Formula	Case	Method	Remark	Transition-state destabilisation relative to the clean surface, both energies referenced to the gas (positive = less stable) [eV]
elementary step AlCl3* → AlCl2* + Cl* on RuAl(100) (Al termination) with CO pre-adsorbed at 11.2 per nm²	1.07 nm² cell	optB88-vdW//rev-vdW-DF2	the same calculation in rev-vdW-DF2 missed its lab check on clean surfaces' barriers; the saddle has no imaginary mode on a rigid slab; the layer rearranges into a higher form than its reference, and a lower one may exist; it binds differently on the clean surface; the clean surface's value is doubtful	3.50
decomposition of SiH<sub>3</sub>N(CH<sub>3</sub>)<sub>2</sub>* to SiH<sub>2</sub>N(CH<sub>3</sub>)<sub>2</sub>* + H* over silicon-terminated TaSi<sub>2</sub>(10-12) with preadsorbed iodine (6.5 atoms/nm²)	1.53 nm² cell	RPBE//rev-vdW-DF2	the surface itself rearranges; the search may have missed a lower arrangement of the layer; it binds differently on the clean surface	3.69
fragmentation of adsorbed SiH<sub>3</sub>CH<sub>3</sub> into adsorbed SiH<sub>2</sub>CH<sub>3</sub> and one hydrogen adatom on the Si-terminated (111) face of C54 TiSi<sub>2</sub> precovered with bromine at an areal density of 8.8 atoms/nm²	1.36 nm² cell	RPBE//rev-vdW-DF2	the layer has a lower arrangement that the search missed; the surface itself rearranges; the search may have missed a lower arrangement of the layer; may include a further rebuilding of the surface; the layer is metastable; it binds differently on the clean surface; the clean surface's value is doubtful	1.54
reaction Sc(acac)3* → Sc(acac)2* + acac* on Al/Sc-terminated Al3Sc(111) precovered with 15.3 Al per nm²	2.03 nm² cell, acac: acetylacetonate	RPBE//rev-vdW-DF2	the barrier may be far too high, as the path may not begin at the reactant's lowest pose; the surface itself rearranges; DFT didn't follow the whole path; it binds differently on the clean surface	0.40
Si<sub>2</sub>Cl<sub>6</sub>* → SiCl<sub>2</sub>SiCl<sub>3</sub>* + Cl* on Co/Si-terminated CoSi(100) with 2.6 acac per nm²	1.56 nm² cell, acac: acetylacetonate	optB88-vdW//rev-vdW-DF2	the same calculation in rev-vdW-DF2 missed its lab check on clean surfaces' barriers; getting through the layer probably has a higher barrier; it binds differently on the clean surface; the clean surface's cell may differ in width	1.58
reaction SiH3Cl* → SiH2Cl* + H* on Si-terminated PtSi(011) (axes b < a < c) precovered with 4.4 PF3 per nm²	1.58 nm² cell	optB88-vdW//rev-vdW-DF2	the same calculation in rev-vdW-DF2 missed its lab check on clean surfaces' barriers; the layer has a lower arrangement that the search missed; counts from the reactant's rearranged layer; the search may have missed a lower arrangement of the layer; the clean surface was searched harder than the layer	-0.25
reaction AlH3(N(CH3)3)* → AlH3* + N(CH3)3* on Al/Co-terminated CoAl(110) precovered with 3.3 CH2CHCH2 per nm²	0.91 nm² cell	rev-vdW-DF2	this method missed its lab check on clean surfaces' barriers; the clean surface was searched harder than the layer; only an estimate, as no saddle converged	0.37
MoCl<sub>5</sub>* dissociation into MoCl<sub>4</sub>* and Cl* on the Si-terminated (112) surface of tetragonal MoSi<sub>2</sub> with 5.6 preadsorbed I atoms per nm²	1.24 nm² cell	optB88-vdW//rev-vdW-DF2	the same calculation in rev-vdW-DF2 missed its lab check on clean surfaces' barriers; the surface itself rearranges; the layer rearranges into a higher form than its reference, and a lower one may exist; the search may have missed a lower arrangement of the layer; it binds differently on the clean surface	2.43
cleavage of SiCl<sub>3</sub>* into SiCl<sub>2</sub>* and Cl* on CsCl-structured RuSi(110) with Ru/Si termination and 14.4 preadsorbed Si per nm²	0.97 nm² cell	RPBE//rev-vdW-DF2	the clean surface's value is doubtful	0.50
the reaction Ru(PhEt)(chd)* → Ru(chd)* + PhEt* on Ru(0001) precovered with 3.8 NH per nm²	1.59 nm² cell, PhEt: ethylbenzene, chd: 1,3-cyclohexadiene	RPBE//rev-vdW-DF2	the clean surface's value is doubtful	0.31
CH<sub>3</sub>CH<sub>2</sub>I* → CH<sub>2</sub>CH<sub>2</sub>I* + H* on Mo(110) precovered with 10.7 CO/nm²	1.12 nm² cell	r2SCAN+rVV10//rev-vdW-DF2	the same calculation in rev-vdW-DF2 missed its lab check on clean surfaces' barriers; the barrier may be too high, as the path starts above the reactants' lowest state; the clean surface's value is doubtful; further bonds break past the saddle	2.12
reaction Cu(P(CH3)3)(acac)* → Cu(acac)* + P(CH3)3* on Al-terminated θ-CuAl2(001) precovered with 15.9 Al per nm²	1.83 nm² cell, acac: acetylacetonate	rev-vdW-DF2	this method missed its lab check on clean surfaces' barriers; the clean surface was searched harder than the layer; it binds differently on the clean surface; the clean surface's value is doubtful	0.63
reaction Ni(dmap)2* → Ni(CH3N(CH3)CH2C(CH3)O)(dmap)* + H* on Al/Ni-terminated NiAl(110) precovered with 2.4 CH3 per nm²	1.64 nm² cell, dmap: 1-dimethylamino-2-propoxide	RPBE//rev-vdW-DF2	-	0.37
reaction CH<sub>3</sub>OH* + F* → CH<sub>3</sub>O* + HF* on Rh(111) precovered with 9.9 F per nm²	1.01 nm² cell	rev-vdW-DF2	this method missed its lab check on clean surfaces' barriers; it binds differently on the clean surface	0.44
the reaction SiH3N(CH3)2* → SiH2N(CH3)2* + H* on Ni/Si-terminated NiSi(111) precovered with 1.9 dmap per nm²	1.54 nm² cell, dmap: 1-dimethylamino-2-propoxide	rev-vdW-DF2	this method missed its lab check on clean surfaces' barriers; the layer has a lower arrangement that the search missed; it binds differently on the clean surface; the clean surface's cell may differ in width; the clean surface's value is doubtful	0.24
the reaction TiCpCl3* → TiCpCl2* + Cl* on Al-terminated Al3Ti(110) precovered with 7.1 CH3 per nm²	1.4 nm² cell	rev-vdW-DF2	this method missed its lab check on clean surfaces' barriers; the layer has a lower arrangement that the search missed; the saddle has no imaginary mode on a rigid slab; the program warned about an electronic state; the search may have missed a lower arrangement of the layer; the layer is metastable; it binds differently on the clean surface	1.14